Computed values

Compound & Symmetry & Functional & Remark & ΔH$_{mix}$ relative to Zn$_{4}$Se$_{3}$Te (I$\bar{4}$2m) and Zn$_{4}$S$_{3}$Te (I$\bar{4}$2m) [meV/atom] \\
\hline
tetragonal Zn$_{4}$SeS$_{2}$Te & I$\bar{4}$, no. 82 & HSE & doubtful: it includes the strain energy of another functional's geometry & -1.178 \\